First-principles data

When monoclinic RbSc5Se8 (C2/m) is calculated with r2SCAN+rVV10, the electron density of states mass is 2.3 m_e, the effective density of conduction states at 300 K is 8.8e+19 per cm³, the distance to the next conduction band is 0.24 eV, the hole mass is 0.59 m_e, the hole density of states mass is 0.95 m_e and the effective density of valence states at 300 K is 2.3e+19 per cm³.